According to DFT (PBEsol), CsRb2NbSe3Te in Cm, #8 has a G_VRH of 6.09 GPa, a polycrystalline Young's modulus (Hill) of 15.83 GPa, a highest Gamma-point phonon wavenumber of the calculated cell of 317.6 cm⁻¹, a Poisson's ratio (Hill) of 0.298, a polycrystalline longitudinal sound velocity of 2.260 km/s and an isotropic aggregate VS of 1.211 km/s. At the SevenNet-l3i5 (machine-learned potential) level, ordered CaZr0.5Ti0.5N2 in P4mm, #99 shows a ΔHf of -1.38 eV per atom. According to r²SCAN+rVV10, hafnium palladium silicide (Hf2PdSi2) in Immm, #71 has a ΔHf of -0.90 eV per atom. According to MACE-MPA-0 (machine-learned potential), ordered K0.5Na0.5AgTe in P-3m1, #164 has a wavenumber of the lowest-lying optical phonon at the Brillouin zone centre (negative if imaginary) of 39.17 cm⁻¹. According to MACE-MPA-0 (machine-learned potential), SnPb3Se3Te in R3m, #160 has a ΔHf of -0.39 eV per atom. At the DFT (PBEsol) level, ordered Zr1.5Ti0.5NbN3 in P3m1, #156 shows a ΔHf of -1.64 eV per atom. According to hybrid DFT (HSE06), intermetallic Rh2CuAl in P4/mmm, #123 has a calculated band-gap energy of 0.00 eV. At the DFT (PBEsol) level, intermetallic RbBaBi in P4/nmm, #129 (remark: doubtful) shows a mean clamped-ion dielectric constant of 6.587, a Tr(κL)/3 at 300 K of 0.944 W/m·K, an in-plane (⊥ c) lattice thermal conductivity at 300 K of 1.036 W/m·K, a c-axis component of the lattice thermal conductivity tensor at 300 K of 0.760 W/m·K, an orientation-averaged phonon thermal conductivity at 300 K for isotopically pure material of 0.945 W/m·K and a long-wavelength refractive index n∞ averaged over polarisation directions of 2.566. At the SCAN level, strontium molybdenum oxide (Sr2MoO5) in C2, #5 (pressurized to 6 GPa) shows a calculated smallest direct gap of 3.505 eV. According to r²SCAN+rVV10, ordered Mg0.2Zn0.8S0.2Se0.8 in I-4m2, #119 has an average volume per atom of 22.5 Å^3/atom. At the DFT (PBEsol) level, Mg2YCo2 in I4/mmm shows a ΔHf of 0.08 eV per atom. At the DFT (PBEsol) level, NbCrN in P4/nmm (+1% uniaxial strain along [001]) shows a density of states N(E) averaged over approximately EF ± 0.2 eV of 0.368 states/eV per atom, an energy relative to the unstrained structure of 1.575 meV per atom and a tension-positive uniaxial stress of 4.725 GPa.